First-principles data

Nb2Ti3C5 (R-3m), neutral C vacancy (site 1 of 3), 40-atom cell; HSE06; average DOS within approximately ±0.4 eV of the Fermi level: 0.235 states/eV per atom
Y5Se5S2 (C2/m); LDA; average DOS within approximately ±0.4 eV of the Fermi level: 0.207 states/eV per atom
Fr3OI(10-10) (P63/mmc), 21.1 Å slab; PBEsol; ionization potential: 3.43 eV
Sr2In7Ge (P-4m2), neutral In vacancy (site 3 of 5), 30-atom cell, from the pure elements; HSE06 (remark: doubtful: it includes the strain energy of another functional's geometry); formation energy: 0.14 eV
Pt2Au2Cu3 (P-1); MACE-MPA-0 (machine-learned potential); bulk modulus: 159 GPa
SnTi3O7 (P21/m), Pb substituting for Sn, 1 in 4; HSE12s; calculated largest eigenvalue gap in the neighborhood of the Fermi level: 2.709 eV; calculated HOMO-LUMO energy gap ΔE_HL: 2.709 eV
Ti3Ir2CuGaAl2 (Amm2), neutral titanium on the iridium site, supercell of 27 atoms; PBEsol; average DOS within approximately ±0.4 eV of the Fermi level: 0.604 states/eV per atom
CoPt2Cu2(11-20) (R3m), 5.3 Å slab; EAM (force field); specific surface energy: 2.49 J m-2
HfNiGa (P-62m); HISS; average DOS within approximately ±0.4 eV of the Fermi level: 0.238 states/eV per atom
FePd3(11-20) (R-3m), 5.4 Å slab; PBEsol+SOC; work function φ: 4.84 eV
Tl2TiO3(100) (Pnma), 6.3 Å slab; r²SCAN; electron affinity (EA): 2.28 eV
BeP2 (P41212), (001) surface, 8.5 Å film; HSE06; calculated band-gap energy: 2.01 eV
Nb3CN2 (P-62m); PET-OMAD-S (machine-learned potential); volume per atom: 10.9 Å³ per atom
Sn2SiSe3S (Cm); HSE06; electron effective mass: 0.58 m₀
ordered Cd0.2Hg0.8Te (I-4), substitutional antimony on the tellurium site (next to 4 Hg), substitution level 1/15; HSE12; largest single-site spin moment (m_max): 0.234 Bohr magnetons
FeCo3(11-20) (R-3m), 3.7 Å slab; r²SCAN; specific surface energy: 2.55 J m-2